Calculated properties

At the LDA level, Sc-doped polar orthorhombic (Pca2_1) ZrO2 with Sc on 6.25% of cation sites, compensating vacancies on 1.56% and uncompensated vacancies on 3.12% of the O sites (no applied stress, random alloy modelled by one Zr30Sc2O61 SQS, single-domain, axis convention: 1 the longest axis, 3 parallel to P on the fluorite-referenced branch) (remark: not checked against measurements) shows a piezoelectric constant e33 of -2.14 C/m², a piezoelectric constant e31 of -0.83 C/m², a piezoelectric constant e32 of -1.57 C/m², a piezoelectric constant e15 of -0.09 C/m² and a piezoelectric constant e24 of 0.76 C/m².
According to LDA, Hf0.5Zr0.5O2 (Pca2₁) ((011)-oriented film, ε = +1% (biaxial), one Hf16Zr16O64 special quasirandom structure, monodomain, x1 along the long cell axis, x3 along P referenced to fluorite) (remark: not checked against measurements) has a piezoelectric constant e33 of -1.62 C/m², a piezoelectric constant e31 of -1.58 C/m², a piezoelectric constant e32 of -1.64 C/m², a piezoelectric constant e15 of -0.27 C/m² and a piezoelectric constant e24 of 0.70 C/m².
At the r2SCAN level, wurtzite Al0.75Sc0.25N in which Zn replaces 2.08% of the cations and O replaces 2.08% of the anions (unstressed single-domain crystal, disorder represented by a single Al35Sc12ZnN47O quasirandom cell) (remark: not checked against measurements) shows a piezoelectric constant e33 of 2.16 C/m², a piezoelectric constant e31 of -0.69 C/m², a piezoelectric constant e15 of -0.27 C/m² and a piezoelectric constant e31,f of a clamped film of -1.78 C/m².
At the LDA level, polar orthorhombic (Pca21) ZrO2 with Nd on 6.25% of the cation sites and compensating vacancies on 1.56% of the O sites ((001) film at +2% biaxial strain, one quasi-random Zr30Nd2O63 cell, single domain, axis 1 the long one and 3 along the polarization as counted from fluorite) (remark: not checked against measurements) shows a piezoelectric constant e33 of -2.29 C/m², a piezoelectric constant e31 of -2.03 C/m², a piezoelectric constant e32 of -1.90 C/m², a piezoelectric constant e15 of -0.41 C/m² and a piezoelectric constant e24 of 0.59 C/m².